Calculated properties

With DD-PBE0 on HSE06 geometries, we obtain for a cobalt dopant on a germanium site (Co_Ge) in rutile germanium(IV) oxide in P4₂/mnm, no. 136 (charge -2, spin 3/2, about D2h symmetry, nucleus: Co with 6 O at 2.01 Å, part of the defect and with the most spin) (remark: transition-metal guests' couplings missed their lab check; the orbital term is left out, and may be large) an isotropic ⁵⁹Co hyperfine coupling a of -172 MHz and an axial ⁵⁹Co hyperfine coupling b (A∥ = a + 2b) of -32.8 MHz.

Calculations on the F_O defect in a-In-Ga-Zn-O with a cation ratio of In:Ga:Zn = 3:2:1 (at the oxygen site bound to gallium at 1.88 and 1.89 Å and to indium at 2.25 and 2.29 Å prior to defect formation) with HSE06 (remark: a learned potential made the glass; not checked against measurements; one site in one model) yield a Fermi level, counted upwards from the conduction band minimum, at which the ion takes two electrons and parts into a neutral O vacancy and a distant ion (charge +1) of 0.67 eV.

Calculations on gaseous HfF3(NH3) (name: amminetrifluorohafnium) with G0W0@ωB97X-D3(BJ)//ωB97X-D3(BJ) (remark: not checked against measurements) yield a binding energy of occupied level 1 (counted from the highest, with levels of like energy grouped) of 6.8 eV, a binding energy of occupied level 2 (counted from the highest, with levels of like energy grouped) of 13.4 eV, a binding energy of occupied level 3 (counted from the highest, with levels of like energy grouped) of 14.0 eV, a binding energy of occupied level 4 (counted from the highest, with levels of like energy grouped) of 14.4 eV, a binding energy of occupied level 5 (counted from the highest, with levels of like energy grouped) of 15.0 eV and a binding energy of occupied level 6 (counted from the highest, with levels of like energy grouped) of 15.4 eV.

Calculations on the reaction CH3* + H* → CH4(g) (recombinative desorption) at facing atoms of two dimer rows (Si-CH3 and Ge-H) on otherwise hydrogen-covered, 2×1-reconstructed (001) surface of silicon (periodic cell with a 2.36 nm² cross section) with r2SCAN+rVV10 (remark: not checked against measurements) yield a reaction energy (to the separated products) of 1.84 eV, a reaction energy (to the adsorbed products, before desorption) of 1.70 eV and a desorption energy of the gaseous product of 0.14 eV.

With RPBE//rev-vdW-DF2, we obtain for Al(CH₃)₂Cl(a) → Al(CH₃)₂(a) + Cl(a) on Al-terminated Al₃Ta(110) predosed to a coverage of 17.9 Ta atoms/nm² (simulation cell of 1.4 nm² in the surface plane) (remark: the clean surface was searched harder than the layer; no saddle was found on the path; the clean surface's value is doubtful) an energy of the proposed path's top less that on the clean surface, both relative to the gas of -1.90 eV.

With G0W0@ωB97X-D3(BJ)//ωB97X-D3(BJ), we obtain for gaseous CF3CF=CHF (name: (Z)-1,2,3,3,3-pentafluoropropene) (remark: not checked against measurements) a binding energy of occupied level 11 (counted from the highest, with levels of like energy grouped) of 20.8 eV, a binding energy of occupied level 12 (counted from the highest, with levels of like energy grouped) of 20.9 eV, a binding energy of occupied level 13 (counted from the highest, with levels of like energy grouped) of 22.1 eV, a binding energy of occupied level 14 (counted from the highest, with levels of like energy grouped) of 24.4 eV, a binding energy of occupied level 15 (counted from the highest, with levels of like energy grouped) of 26.8 eV and a binding energy of occupied level 16 (counted from the highest, with levels of like energy grouped) of 38.9 eV.

With r2SCAN+rVV10, we obtain for the band of the antisymmetric C-H stretch of CH3 bonded to N (the lower in wavenumber of 2 such; 7 modes per cell) at the reacting site before the step O-Mo(NMe2)3* → O-MoH(NMe2)2* + MeN=CH2 (earlier: Mo(NMe2)4 binds at O-H and loses NMe2 as HNMe2) on (101) surface of α-cristobalite SiO₂ with 4.9 Q³ silanols/nm² (lateral cell size 1.6 nm²) (remark: not checked against measurements) an infrared intensity (per cell, field normal to the surface) of 160 km/mol.

With HSE06 on r2SCAN geometries, we obtain for an H atom (neighbours Ga at 1.65 Å (which has 3 O), In at 2.07 Å (5 O); nearest O at 2.84 and 2.84 Å) at interstitial H (charge -1; as H on metal; nearest metals Ga at 1.7 Å, In at 2.1 Å, Zn at 3.5 Å, Ga at 3.6 Å and Ga at 3.8 Å) in amorphous In-Ga-Zn-O (In:Ga:Zn = 1:2:1) (remark: such values missed their lab check, which had only other elements; a learned potential made the glass; usually not the lowest form at this charge; includes a lasting rearrangement of the glass) a quadrupole coupling C_Q of ²H of 0.084 MHz and a field-gradient asymmetry η of 0.02.

With r2SCAN on HSE06 geometries, we obtain for S on Si's site next to interstitial F in diamond cubic Si in Fd-3m (charge 0, spin 1/2, about Cs symmetry, nucleus: S with 3 Si at 2.31 Å and 1 F at 2.47 Å, part of the defect, 2.31 Å from the atom with the most spin) (remark: probably depends on the cell's size; sensitive to the k-mesh; the isotropic part lacks core polarization) an isotropic ³³S hyperfine coupling a of 99.7 MHz and an axial ³³S hyperfine coupling b (A∥ = a + 2b) of 3.63 MHz.

Calculations on the gas-phase protolysis Ir(CH3O)2F4 + CH3OH → Ir(CH3O)3F3 + HF with ωB97M-V//ωB97X-D3(BJ) yield a Eckart tunneling factor at the highest transition state (100 °C) of 1, a Eckart tunneling factor at the highest transition state (200 °C) of 1, a Eckart tunneling factor at the highest transition state (300 °C) of 1 and a Eckart tunneling factor at the highest transition state (400 °C) of 1.

Calculations on a C atom (bonded to 3 H and C; one of 2 alike) of intact adsorbed AlMe2(OiPr) on distorted form of the adsorbate-free c-TaN(100) surface (surface coverage 0.65 nm⁻²) with r2SCAN on r2SCAN+rVV10 geometries (remark: the thin slab distorts; the surface is metastable, as it has a lower form) yield a Bader charge of C (ground state) of -0.04 e and a range of the initial-state C 1s shifts over the like atoms (highest less lowest) of 0.18 eV.

With r²SCAN, we obtain for the fluorine-boron pair (F_O–B_Mg) in magnesium monoxide (charge +2, Cs symmetry, local vibrational mode: the 2nd highest of 4) (remark: its lab check passed, but had no case like this) an isotope shift of the harmonic wavenumber (¹⁰B in place of ¹¹B at the defect's B) of 41.4 cm-1.

With r2SCAN on HSE06 geometries, we obtain for an arsenic dopant on an indium site (As_In) in indium monophosphide (charge +1, spin 1/2, about Td symmetry, nucleus: P with 4 In at 2.56 to 2.57 Å, 4.23 Å from the atom with the most spin, mean of 12 alike) a net spin on the atom (in its Voronoi cell) of 0.011 electrons.

Calculations on a gold dopant on an aluminum site (Au_Al) in YAG (yttrium aluminium garnet) in Ia-3d, no. 230 (Wyckoff 24d, CN = 4 (O), d_avg = 1.77 Å) with DD-RSH-CAM (remark: this charge state isn't settled) yield a distance from the Au atom to its nearest neighbour, O (charge -1) of 1.97 Å, a displacement of the Au atom from the lattice site (charge -1) of 0.56 Å, a distance from the Au atom to its nearest neighbour, O (charge -2) of 1.99 Å and a displacement of the Au atom from the lattice site (charge -2) of 0.58 Å.

Calculations on the 78 O atoms in In-Zn-O in the amorphous phase (In:Zn at. ratio 1:5) (pristine, quenched model 4) with r²SCAN (remark: not checked against measurements; a learned potential made the glass) yield a standard deviation over atoms of the initial-state O 1s shift of 0.29 eV, a lowest initial-state O 1s binding-energy shift (relative to their mean) of -0.63 eV and a highest initial-state O 1s binding-energy shift (relative to their mean) of 0.67 eV.

Calculations on SiH₂I₂* dissociation to SiHI₂* + H* on the (112) face of Si-terminated tetragonal MoSi₂ carrying 4.0 N(CH₃)₂ per nm² (simulation cell of 1.24 nm² in the surface plane) with harmonic transition-state theory on r2SCAN+rVV10//rev-vdW-DF2 (remark: the same calculation in rev-vdW-DF2 missed its lab check on clean surfaces' barriers) yield a log10 of the forward rate constant in s⁻¹ (200 °C) of 2.1, a log10 of the forward rate constant in s⁻¹ (300 °C) of 3.8, a log10 of the forward rate constant in s⁻¹ (400 °C) of 5.0 and a log10 of the reaction probability per collision from the gas (300 °C, if the layer doesn't block it) of -9.6.

Calculations on one F atom on free-standing graphene with a six-atom hole (one ring) whose 6 rim atoms each carry one H with rev-vdW-DF2 on r2SCAN+rVV10 geometries (remark: r2SCAN+rVV10 missed the one such barrier measured; the top is no saddle, but the path's highest minimum; partly strain, at r2SCAN+rVV10's lattice constant) yield an energy relative to an adatom on the pristine sheet (at the transition state for passing through) of -1.10 eV.

With ωB97M-V/SMD//B3LYP-D4, we obtain for the intermediate in the aqueous oxidation of the Si-H bond of Si(OH)3-H by peracetic acid with HF (3 further explicit waters, etchant at 1 mol/L, its parts already together, multistep oxidation; at this point: adduct) a Si-H Wiberg bond order (bond to the leaving group) of 0.79, an intrinsic atomic orbital charge on the central Si of 1.64 e and an intrinsic atomic orbital charge on the leaving H of -0.24 e.

With LAK on r2SCAN geometries, we obtain for a Zn atom (bonded to 4 O; 3.19 Å from the defect) at an O vacancy (charge +2; the missing O was bonded to 2 In, 1 Ga and 1 Zn; nearest metals In at 2.0 Å, Ga at 2.1 Å, In at 2.6 Å, Zn at 2.8 Å and Zn at 3.2 Å) in amorphous In-Ga-Zn-O (In:Ga:Zn = 3:1:2) (remark: such values missed their lab check; a learned potential made the glass; includes a lasting rearrangement of the glass) a quadrupole coupling C_Q of ⁶⁷Zn of -11.6 MHz.

With binary-encounter-Bethe (BEB) theory on G0W0 levels//ωB97X-D3(BJ), we obtain for gaseous GaH3(C2H4) (name: (ethylene)trihydridogallium) (remark: not checked against measurements) a total electron-impact ionization cross section at 100 eV of 9.63 Å², a total electron-impact ionization cross section at 200 eV of 7.72 Å², a total electron-impact ionization cross section at 500 eV of 4.71 Å² and a total electron-impact ionization cross section at 1000 eV of 2.95 Å².

With ωB97X-D3(BJ), we obtain for the gas-phase reaction between RhH(CO)₄ and SiF₂ yielding the insertion product Rh(SiHF₂)(CO)₄ a reaction entropy at 298 K and 1 bar of -167.3 J/(mol K) and a zero-point contribution to the reaction enthalpy of 8.7 kJ/mol.

Calculations on the reaction Si-C + H2S → Si-SH + H-C of one molecule with one Si-C bond in amorphous organosilica (SiCOH) with a quarter of its siloxane linkages replaced by Si-CH₂-Si (represented by Si₃₂C₁₆O₄₈H₃₂) (representative scissile bond of 1.84 Å, attacked Si center bearing 3 O and 1 C, departing C bearing 2 H and 2 Si, angled 110°, 110° and 110° from that bond) with r2SCAN+rVV10 (remark: barely checked against measurements; the glass is a bond-switching model; other bonds change too; probably about 0.2 eV too low, to judge by coupled cluster on molecules) yield a transition-state energy (relative to the free gas and the empty glass) of 2.57 eV and an activation barrier (from the molecule's lowest state beside the bond) of 3.06 eV.

With HISS, we obtain for an Al vacancy near the interface of SiO2 on the polar faces of Al0.25Ga0.75N (5.8 Å into the Al0.25Ga0.75N from interface 1, the metal face, (0001), of Al0.25Ga0.75N against SiO2, at a site bonded to 4 N, Fermi level at the VBM of Al0.25Ga0.75N, against fcc Al) (remark: one site in one model; a hybrid's energy for a metal is a doubtful reference; not checked against measurements) a formation energy (charge 0) of 9.94 eV and a formation energy (charge -1) of 11.86 eV.

With HSE06, we obtain for C on O's site next to Sc on Hf's site in monoclinic HfO2 in P21/c (charge +1, spin 1, on the O site with 3 Hf at a mean 2.08 Å, about C1 symmetry) (remark: such values missed their lab check; the ground state is unsure; not corrected for spin contamination) a zero-field splitting D (spin-spin part only) of 16428 MHz and a size of the zero-field splitting E (spin-spin part only) of 168 MHz.

Calculations on gold diffusing by the vacancy mechanism in trigonal ditantalum carbide in P-3m1, no. 164 (occupying the Ta lattice site, associated with a missing Ta atom) with r²SCAN yield a magnetic moment of Au (in the lowest state) of 0 μB, a relaxation volume (in the lowest state) of -1.0 Å³, a shortest Au-C distance (in the lowest state) of 2.55 Å and a shortest Au-Ta distance (in the lowest state) of 2.74 Å.

With PBEsol on HSE06 geometries, we obtain for the vacancy-silicon pair (V_O–Si_Hf) in hafnium zirconate in Pc, no. 7 (polar orthorhombic polymorph, (001) planes occupied alternately by hafnium and zirconium, net charge -1, electron spin 1/2, at the oxygen position averaging 2.11 Å from 2 Hf and 1 Zr, symmetry close to C1) a net spin on all the Hf atoms of 0.08 electrons, a net spin on all the O atoms of 0.32 electrons, a net spin on all the Si atoms of 0.41 electrons and a net spin on all the Zr atoms of 0.19 electrons.

Calculations on cubic nickel disilicide in Fm-3m, no. 225 (fluorite lattice, pulled along [100], free to deform laterally and in shear) with r²SCAN (remark: past the first instability in r2SCAN) yield a transverse strain (perpendicular to the load and to [010], at 70% tensile strain) of -11.3 %.

Calculations on one V atom on a free-standing octahedral (1T) PtS₂ monolayer missing one S atom from its upper face with r2SCAN+rVV10 (remark: not checked against measurements; a trap on the path costs more to leave; from below, a trap on the path costs more to leave) yield a barrier to pass through the sheet from where it lands (from above) of 1.51 eV and a barrier to pass through the sheet from where it lands (from below) of 1.14 eV.

Calculations on the fluorine-nitrogen pair (Fᵢ–N_O) in baddeleyite (zirconium(IV) oxide) (charge -1, spin 1/2, on the O site with 3 Zr at a mean 2.09 Å, about C1 symmetry, nucleus: Zr with 6 O at 2.08 to 2.32 Å, 1 N at 2.12 Å and 1 F at 2.28 Å, 2.12 Å from the atom with the most spin) with HSE06 (remark: this charge is never the stable one; the isotropic part is numerically unsure by about 3 MHz; the isotropic part lacks core polarization) yield a principal ⁹¹Zr hyperfine value (smallest in size) of -2.91 MHz, a principal ⁹¹Zr hyperfine value (middle in size) of -3.54 MHz and a principal ⁹¹Zr hyperfine value (largest in size) of -11.8 MHz.

Calculations on an O atom (neighbours In at 2.09 Å (which has 5 O), In at 2.11 Å (6 O), In at 2.27 Å (6 O), In at 2.40 Å (6 O); 2.71 Å from the defect) at interstitial H (charge -1; as H on metal; nearest metals Ga at 1.6 Å, In at 2.4 Å, In at 3.1 Å, In at 3.3 Å and Ga at 3.6 Å) in In-Ga-O in the amorphous phase (In:Ga at. ratio 3:1) with LAK ΔSCF on r2SCAN geometries (remark: not checked against measurements; a learned potential made the glass; usually not the lowest form at this charge; includes a lasting rearrangement of the glass; without the cell's charged background, about 0.2 eV higher per unit of positive charge) yield a core-level O 1s binding-energy shift (relative to its element's mean in the defect-free film) of -0.61 eV.

With r2SCAN with HSE06 band edges, we obtain for Cd on Sr's site in Aurivillius-phase SrBi2Ta2O9 in Cmc21 (remark: a further charge may be stable) an only stable charge of 0.00 e.

Calculations on the aqueous reaction H2O + HfF3(NH2) → NH3 + HfF3(OH) (undissociated molecules at 1 mol/L in pure water, no explicit solvent) with PBE0-D3(BJ)/SMD//B3LYP-D4 (remark: checked against only a few measurements) yield a Gibbs energy of reaction at 25 °C of -69.2 kJ/mol.